With DFT-r2SCAN, we obtain for substitutional Zr on the Ir site (Zr_Ir) in iridium monosilicide [Pnma] a Bader charge on Zr of 1.65 e, a magnetic moment on the Zr atom of 0 μB, a relaxation volume ΔV_rel of 9.3 Å³, a minimum Zr-Si distance of 2.64 angstrom and a minimum Zr-Ir distance of 2.77 angstrom.
With DFT-r2SCAN, we obtain for a pair made of substitutional Zr on the Al site and substitutional Zr on the Al site (Zr_Al–Zr_Al) in alpha-alumina [R-3c] (charge -2, atom: Zr with 6 O at 2.11 to 2.27 Å and 1 Zr at 2.49 Å, part of the defect) a QTAIM atomic charge of Zr in the ground state of 1.52 e.
With r2SCAN on r2SCAN+rVV10 geometries, we obtain for a Zr atom (in C6H17N3Zr; bonded to 3 N, and to 2 O of the surface) of the adsorbed product of the step O-Zr(NMe2)3* + H → O-Zr(NMe2)2(NMeCH2)* + H2 (earlier: Zr(NMe2)4 binds at O-H and loses NMe2 as HNMe2) on (101) surface of α-cristobalite SiO2 with a single-silanol density of 4.9 nm⁻² (surface coverage 0.61 nm⁻²) (remark: the product may have lower forms) an atoms-in-molecules (AIM) charge on Zr in the ground state of 2.40 e, a Bader charge on core-ionised Zr, counting the hole's positive charge of 2.28 e, a site-resolved Zr spin moment in the electronic ground state of 0.19 μB, a local spin moment of Zr in the presence of the core hole of 0.60 μB and a core-hole-induced increase in the adsorbate's Bader electron count (overestimates CT) of 0.19.
With r2SCAN+rVV10, we obtain for one Zr atom on free-standing monolayer 1H-MoTe2 with one Te vacancy in the upper face (where it lands from above) a Bader charge on the Zr atom of 1.19 e, a Hirshfeld magnetic moment of Zr of 0.00 μB, a N↑ − N↓ of 0.0 μB and a shortest Zr-Mo distance of 2.72 angstrom.
Calculations on a surface Zr atom (bonded to 6 O, and to O of the adsorbate; 1.1 Å below the adsorbate-free surface's top heavy atom) beside intact adsorbed N2O on clean monoclinic ZrO2(-111) surface (surface coverage 0.75 nm⁻²) with r2SCAN on r2SCAN+rVV10 geometries yield an atoms-in-molecules (AIM) charge on Zr in the ground state of 2.65 e and a Bader charge on core-ionised Zr, counting the hole's positive charge of 2.68 e.
With DFT-r2SCAN, we obtain for Zr on Y's site next to interstitial O in cubic Y2O3 [Ia-3] (charge -1, on the Y site with 6 O at 2.25 to 2.33 Å, atom: Zr with 7 O at 2.06 to 2.48 Å, part of the defect) a QTAIM atomic charge of Zr in the ground state of 2.63 e.
With DFT-r2SCAN, we obtain for N on O's site next to N on O's site in ZrSiO4 [I41/amd] (charge 0) a Bader partial charge q on one zirconium atom lying 2.0 Å from the defect center of 2.61 e, a Bader partial charge q on one silicon atom lying 2.1 Å from the defect center of 3.15 e, a Bader partial charge q on one silicon atom lying 2.2 Å from the defect center of 3.15 e, a Bader partial charge q on one oxygen atom lying 2.5 Å from the defect center of -1.49 e, a Bader partial charge q on one oxygen atom lying 2.6 Å from the defect center of -1.49 e and a Bader partial charge q on one zirconium atom lying 2.7 Å from the defect center of 2.71 e.
With DFT-r2SCAN, we obtain for Zr on W's site in WSi2 [I4/mmm] a Bader charge on Zr of 1.16 e, a magnetic moment on the Zr atom of 0 μB, a relaxation volume ΔV_rel of 7.6 Å³, a minimum Zr-Si distance of 2.63 angstrom and a minimum Zr-W distance of 3.24 angstrom.
With r2SCAN on r2SCAN+rVV10 geometries, we obtain for a Zr atom (bonded to 3 N and 5 C, and to As of the surface) of intact adsorbed ZrCp(NMe2)3 on clean (110) surface of GaAs (surface coverage 0.74 nm⁻²) an atoms-in-molecules (AIM) charge on Zr in the ground state of 2.24 e, a Bader charge on core-ionised Zr, counting the hole's positive charge of 2.09 e and a core-hole-induced increase in the adsorbate's Bader electron count (overestimates CT) of 0.25.
With DFT-r2SCAN, we obtain for F on O's site next to Sc on Hf's site in HfZrO4 [Pc] (polar orthorhombic phase, Hf and Zr in alternate (001) planes, charge 0, on the O site with 2 Hf at 2.04 to 2.13 Å and 1 Zr at 2.17 Å) a Bader partial charge q on one zirconium atom lying 3.0 Å from the defect center of 2.67 e, a Bader partial charge q on one hafnium atom lying 3.1 Å from the defect center of 2.66 e, a mean Bader charge per atom for 2 O atoms lying 3.1 Å from the defect center of -1.31 e, a Bader partial charge q on one oxygen atom lying 3.2 Å from the defect center of -1.33 e, a Bader partial charge q on one oxygen atom lying 3.4 Å from the defect center of -1.34 e and a mean Bader charge per atom for 2 O atoms lying 3.5 Å from the defect center of -1.33 e.
Calculations on a Zr atom (in C7H12NOZr; bonded to O, N and 5 C, and to 2 O of the surface) of the adsorbed product of the step O-Zr(C5H5)(NMe2)2* + H2O → O-Zr(C5H5)(NMe2)(OH)* + HNMe2 (earlier: ZrCp(NMe2)3 binds at O-H and loses NMe2 as HNMe2) on a-InGaZnO4 with OH coverage of 6.9 nm⁻² (surface coverage 0.86 nm⁻²) with r2SCAN on r2SCAN+rVV10 geometries (remark: one small patch, and a learned potential made the glass; the surface is metastable, as it has a lower form; the product may have lower forms) yield an atoms-in-molecules (AIM) charge on Zr in the ground state of 2.44 e, a Bader charge on core-ionised Zr, counting the hole's positive charge of 2.36 e and a core-hole-induced increase in the adsorbate's Bader electron count (overestimates CT) of 0.38.
With DFT-r2SCAN, we obtain for Zr on La's site next to a vacancy of La in hexagonal La2O3 [P-3m1] (charge -2, atom: Zr with 5 O at 2.00 to 2.17 Å, part of the defect) a QTAIM atomic charge of Zr in the ground state of 2.53 e.